Computed values

PbCu$_{2}$SnTe$_{3}$ (Pnma) by r2SCAN+rVV10 -> calculated direct gap E$_{g}$^dir 0.83 eV
Pb$_{2}$HoSbO$_{6}$ (P2$_{1}$/c) by DFT-r2SCAN -> atomic volume 14.3 Å³ per atom
InGeBr$_{3}$ (R$\bar{3}$) by optB86b-vdW -> sliding energy barrier 13.88 meV/Å², energy barrier for interlayer sliding at the more resistant gap if two exist 13.88 meV/Å²
CuZrTaS$_{5}$ (P2$_{1}$/m) by r2SCAN+rVV10 -> minimum CB to CB+1 separation ΔE$_{min}$ around the CBM 0.07 eV, minimum splitting between the top two valence bands near the VBM 0.11 eV, minimum in-plane hole mass m$_{h}$* 0.58 mₑ, in-plane m*$_{h}$,max/m*$_{h}$,min 3.4
NbI$_{2}$Cl$_{3}$ (Pmmn) by rev-vdW-DF2 -> heat of formation -0.98 eV per atom
HfTiB$_{4}$ (P6/mmm) by DFT-PBEsol -> intrinsic resistivity at 300 K 5.8 μΩ-cm
LiScIrSn (F$\bar{4}$3m) by anisotropic Eliashberg theory in PBEsol -> critical temperature within the anisotropic Migdal–Eliashberg formalism 0.3 K
LaMgAl (Imma) by r2SCAN+rVV10 -> crystal density 4.28 g/cm^3, energy above the convex hull of competing phases 6 meV/atom, atomization energy per atom 3.61 eV per atom, density of states at the Fermi level 0.47 per eV per atom
CaTe3 (P4/mmm) by DFT-PBEsol -> crystal density 5.56 g/cm^3, density of states at the Fermi level 0.30 per eV per atom
NaLiZnBr$_{4}$ (Pna2$_{1}$) by DFT-r2SCAN -> ion-clamped dielectric constant 2.83
Ca$_{2}$Mg$_{12}$Sn$_{7}$ (P$\bar{6}$) by DFT-r2SCAN -> atomic volume 24.9 Å³ per atom
Nb3AlB5 (P-62m), wavelength: 633, thickness: 10 by DFT-r2SCAN -> CIELAB chroma 15, flat-surface solar absorptance 31 %, VLT of a 10 nm film 28 %, spectral width of the hyperbolic region 0.00 eV